With r²SCAN with semicore states, we obtain for an O atom (bonded to 1 In and 2 Ga at 1.81 to 2.20 Å) in amorphous InGaO_x (In/Ga = 1/5) (sample 1, generated by quenching, no defect introduced) (remark: such values missed their lab check; a learned potential made the glass) a ¹⁷O quadrupolar coupling constant C_Q of -4.48 MHz.
With RPBE//rev-vdW-DF2, we obtain for the cyclo[CCCHCHCH](a) → CCHCHCHC(a) step on a NiAl(110) slab with mixed Al–Ni termination a reaction barrier measured from the adsorbed reactant of 0.78 eV.
Calculations on the reaction Ir(acac)(CO)2(g) + 2 AlI3(g) → IrAl(s) + Al(acac)I2(g) + 2 CO(g) + 2 I2(g) (acac: acetylacetonate) with optB88-vdW//rev-vdW-DF2 (remark: this method missed its lab check, putting depositions too far uphill) yield a ΔE_rxn (electronic) of 0.88 eV, a ΔG at 200 °C with each gas at 1 bar of -0.33 eV, a ΔG at 300 °C with each gas at 1 bar of -0.56 eV and a ΔG at 400 °C with each gas at 1 bar of -0.79 eV.
Calculations on C on O's site in HfZrO4 in Pc (polar orthorhombic phase, Hf and Zr in alternate (001) planes, charge +3, spin 1/2, on the O site with 2 Hf and 2 Zr at a mean 2.19 Å, about C1 symmetry, nucleus: Hf with 6 O at 2.03 to 2.29 Å and 1 C at 2.26 Å, 2.26 Å from the atom with the most spin) with DD-PBE0 on HSE06 geometries yield an atomic spin population (Voronoi partitioning) of 0.075 electrons.
With harmonic transition-state theory on rev-vdW-DF2, we obtain for the reaction NH3* → NH2* + H* on Mo(110) precovered with 2.7 CH2CHCH2 per nm² (1.12 nm² cell) (remark: this method missed its lab check on clean surfaces' barriers; the barrier may be too high, as the path starts above the reactants' lowest state; any barrier to entering the layer is left out) a log10 of the reactive sticking coefficient at 300 °C, neglecting site blocking by the layer of -2.2.
With rev-vdW-DF2, we obtain for the CH3C(O)CCHC(CCH)CH(CH)CH2 adsorbate on Ru(10-15) a d(C_ads–Ru_surf), shortest of 2.07 Å, a d(O_ads–Ru_surf), shortest of 1.99 Å, a d_max(C-C) within the adsorbate of 1.54 Å and an intra-adsorbate C–O bond length of 1.34 Å.
With HSE06 on r²SCAN+rVV10 geometries, we obtain for GaN with 16.7% cation-site In doping in the layered-hexagonal (h-BN-type) phase, layers held planar (zero stress, one Ga40In8N48 special quasirandom structure (SQS)) (remark: not checked against measurements) a ΔE vs. wurtzite (B4) of 461.7 meV per formula unit.
Calculations on SiH3Cl* → SiH3* + Cl* on the Si-terminated TaSi2(10-12) surface with RPBE//rev-vdW-DF2 (remark: it probably has a faster way to split) yield a reaction barrier measured from the adsorbed reactant of 0.27 eV and an apparent activation energy relative to the gas-phase reactant of 0.08 eV.
Calculations on the homogeneous gas reaction MoOCl3 + SiH4 → Mo(SiH3)(OH)Cl3 (addition route) with transition-state theory with Eckart tunneling on r²SCAN-D4//ωB97X-D3(BJ) (remark: not checked against measurements; may be far slower at low pressure) yield a log10 k at 100 °C (high-pressure limit, k in cm³ molecule⁻¹ s⁻¹) of -33.6, a log10 k at 200 °C (high-pressure limit, k in cm³ molecule⁻¹ s⁻¹) of -29.6, a log10 k at 300 °C (high-pressure limit, k in cm³ molecule⁻¹ s⁻¹) of -26.8 and a log10 k at 400 °C (high-pressure limit, k in cm³ molecule⁻¹ s⁻¹) of -24.8.
Calculations on F substituting for P (F_{P}) in zinc-blende aluminum phosphide in #216 (charge state 0, off-center F resembling a vacancy-interstitial pair, defect density 1e20 cm⁻³) with r²SCAN + T-matrix and Boltzmann transport (remark: this method missed its lab check) yield a mean phonon-defect scattering rate at 1 THz (mass perturbation only) of 0.0064 ns⁻¹, a mean phonon-defect scattering rate at 1.5 THz (mass perturbation only) of 0.034 ns⁻¹, a mean phonon-defect scattering rate at 2 THz (mass perturbation only) of 0.12 ns⁻¹, a mean phonon-defect scattering rate at 3 THz (mass perturbation only) of 0.81 ns⁻¹, a mean phonon-defect scattering rate at 4 THz (mass perturbation only) of 4.0 ns⁻¹ and a mean phonon-defect scattering rate at 6 THz (mass perturbation only) of 9.1 ns⁻¹.
Calculations on an In atom (with a share of the trapped electrons; neighbours O at 2.10, 2.17, 2.40 and 2.64 Å; nearest metal In at 3.02 Å; 4.35 Å from the defect) at interstitial H (charge -1; as a hydroxyl; nearest metals Ga at 2.4 Å, Ga at 2.4 Å, Ga at 2.6 Å, In at 2.9 Å and In at 3.1 Å) in amorphous In-Ga oxide (In:Ga = 1:1) with r²SCAN ΔSCF (remark: not checked against measurements; a learned potential made the glass; it may ionize in a larger cell; metals trap two of the electrons, and in HSE06 such forms are almost never as stable as charge +1; includes a lasting rearrangement of the glass; without the cell's charged background, about 0.2 eV higher per unit of positive charge) yield an In 3d core-level shift (CLS) from the mean In binding energy in the pristine film of -0.56 eV.
With HSE06 ΔSCF on r²SCAN+rVV10 geometries, we obtain for an F atom (bonded to Si of the surface) of reacted ClF3 (split into ClF2HO (with OH from the slab, with no bond to the surface) and F (on Si)) on α-cristobalite SiO2(101) with 4.9 single silanols per nm² (coverage 0.61 per nm²) (remark: not checked against measurements; other products may be lower) a ΔBE(F 1s) relative to the site-averaged value for F bonded to Cl in gas-phase ClF3 of -0.61 eV.